At the r2SCAN+rVV10 level, vanadium-site Nb (next to 4 Ti and 4 V) in TiV<sub>2</sub>Ir (space group F-43m) (1/16 substitution) shows a density of states within about 0.4 eV of the Fermi level of 0.803 states/eV per atom. According to DFT-r2SCAN, a neutral Zr vacancy defect in ZrNb<sub>2</sub>MoN<sub>4</sub> (space group P3m1) (32 atoms per supercell) has a density of states within about 0.4 eV of the Fermi level of 0.228 states/eV per atom. According to MS1, a neutral Ni-on-Fe antisite in FeCoNiAl (space group F-43m) (32-atom cell) has a density of states within about 0.4 eV of the Fermi level of 0.599 states/eV per atom, a spin polarisation near the Fermi level of -46.65 %, a net spin moment of the cell of 38.59 μB and a largest spin moment on one atom of 3.049 μB. At the DFT-HSE06 level, Zr2PtNi3Si4 (space group P-4m2) shows a density of states within about 0.4 eV of the Fermi level of 0.315 states/eV per atom. At the DFT-PBEsol level, Cu substituting for Mo in D019 MoCo3 (space group P63/mmc) (25% Cu) shows a density of states within about 0.4 eV of the Fermi level of 1.134 states/eV per atom, a spin polarisation near the Fermi level of -28.10 %, a net spin moment of the cell of 8.399 μB and a largest spin moment on one atom of 1.117 μB. According to HSEsol, Pt<sub>2</sub>CuAl (space group P4/mmm) has a density of states within about 0.4 eV of the Fermi level of 0.168 states/eV per atom. At the DFT-r2SCAN level, ZrAgPdSn (space group F-43m) shows a density of states within about 0.4 eV of the Fermi level of 0.367 states/eV per atom. According to DFT-r2SCAN, Nb<sub>2</sub>W<sub>3</sub>Si<sub>3</sub>C<sub>8</sub> (space group P3m1) has a density of states within about 0.4 eV of the Fermi level of 0.425 states/eV per atom. At the r2SCAN+rVV10+SOC level, Ta<sub>4</sub>Nb<sub>3</sub>WIr<sub>2</sub> (space group Amm2) shows a density of states within about 0.4 eV of the Fermi level of 0.592 states/eV per atom. At the optB86b-vdW level, a neutral V vacancy (site 3 of 3) in V3Cr3Mn2 (space group Pmmm) (32-atom cell) shows a density of states within about 0.4 eV of the Fermi level of 0.804 states/eV per atom. According to DFT-PBEsol, BaSrLa<sub>2</sub>V<sub>2</sub>O<sub>8</sub> (space group Amm2) has a density of states within about 0.4 eV of the Fermi level of 0.341 states/eV per atom, a spin polarisation near the Fermi level of 57.84 % and a largest spin moment on one atom of 1.305 μB. At the DFT-r2SCAN level, a neutral interstitial N atom in aluminium (Al) (27 atoms per supercell) (remark: doubtful: the k-mesh, or the interpolation on it, may be too coarse) shows a density of states within about 0.4 eV of the Fermi level of 0.348 states/eV per atom. According to r2SCAN+rVV10, Pd-site Cu in delafossite PdCoO<sub>2</sub> (1/7 substitution) (remark: doubtful: the average over energy may be far from the value at the Fermi level itself, and can even change the other way) has a density of states within about 0.4 eV of the Fermi level of 0.185 states/eV per atom. According to DFT-PBEsol, Ag<sub>2</sub>AuVS<sub>4</sub> (space group I-42m) has a density of states within about 0.4 eV of the Fermi level of 0.274 states/eV per atom. According to DFT-HSE06, LaIr<sub>2</sub>GeP (space group P4/nmm) has a density of states within about 0.4 eV of the Fermi level of 0.364 states/eV per atom. According to DFT-r2SCAN, a neutral Zr vacancy in ZrNbB2 (space group Amm2) (28-atom cell) has a density of states within about 0.4 eV of the Fermi level of 0.420 states/eV per atom. According to DFT-PBEsol, a neutral W-on-Mn antisite in WMn<sub>2</sub> (space group Fd-3m) (24 atoms per supercell) has a density of states within about 0.4 eV of the Fermi level of 1.237 states/eV per atom. At the DFT-HSE06 level, neutral interstitial Al in Sc<sub>6</sub>Al<sub>2</sub>CO (space group Fm-3m) (30 atoms per supercell) shows a density of states within about 0.4 eV of the Fermi level of 0.402 states/eV per atom. According to DFT-r2SCAN, Cd substituting for Cu in Sc4AgCu2Zn (space group R-3m) (1 in 8) has a density of states within about 0.4 eV of the Fermi level of 0.750 states/eV per atom. At the LAK level, Ti<sub>6</sub>Rh<sub>7</sub>Al<sub>16</sub> (space group Fm-3m) shows a density of states within about 0.4 eV of the Fermi level of 0.525 states/eV per atom. According to DFT-PBEsol, Ni-site Co (site 2 of 3) in PdNi<sub>6</sub> (space group R-3m) (dopant: Co, 4.17%) has a density of states within about 0.4 eV of the Fermi level of 1.457 states/eV per atom, a spin polarisation near the Fermi level of -66.85 %, a net spin moment of the cell of 17.94 μB and a largest spin moment on one atom of 1.838 μB. At the SCAN+rVV10 level, Pd-site Mg in TaPd (space group P4/nmm) (1/16 substitution) shows a density of states within about 0.4 eV of the Fermi level of 0.639 states/eV per atom. At the DFT-PBEsol level, a neutral Ge vacancy defect (next to 8 Ni) in CoNi<sub>6</sub>Ge<sub>4</sub> (space group P3m1) (33 atoms per supercell) shows a density of states within about 0.4 eV of the Fermi level of 0.656 states/eV per atom. At the r2SCAN+D3(BJ) level, a neutral Y-on-Mg antisite (site 1 of 3) in CaMg<sub>5</sub>Y<sub>4</sub> (space group P4/mmm) (40 atoms per supercell) shows a density of states within about 0.4 eV of the Fermi level of 0.985 states/eV per atom. At the DFT-r2SCAN level, zirconium monophosphide (ZrP) (space group R3m) shows a density of states within about 0.4 eV of the Fermi level of 0.265 states/eV per atom. According to DFT-PBEsol, MgHfZrIn (space group Pmmm) has a density of states within about 0.4 eV of the Fermi level of 0.811 states/eV per atom and an energy of mixing from MgZr2In and MgHf2In in the P4/mmm structure of -2.996 meV/atom. According to DFT (LDA), D019 Ni<sub>3</sub>In has a density of states within about 0.4 eV of the Fermi level of 1.358 states/eV per atom and a largest spin moment on one atom of 0.000 μB. At the DFT-HSE06 level, a neutral N vacancy defect (site 1 of 5) in Hf<sub>8</sub>CN<sub>7</sub> (space group P2/m) (32 atoms per supercell) shows a density of states within about 0.4 eV of the Fermi level of 0.195 states/eV per atom. According to DFT-r2SCAN, Tl substituting for In (3-fold site) in In2S (space group R-3m) (1 in 16) has a density of states within about 0.4 eV of the Fermi level of 0.311 states/eV per atom. According to DFT-HSE06, SnGe (space group P6<sub>3</sub>/mmc) has a density of states within about 0.4 eV of the Fermi level of 0.023 states/eV per atom. According to r2SCAN+SOC, a neutral Au-on-Y antisite in Y2PdAu3Ga4 (space group P-4m2) (30-atom cell) has a density of states within about 0.4 eV of the Fermi level of 0.397 states/eV per atom. According to MS0, a neutral Cu-on-Co antisite in IrCoCu2Al6 (space group P3m1) (40-atom cell) has a density of states within about 0.4 eV of the Fermi level of 0.237 states/eV per atom.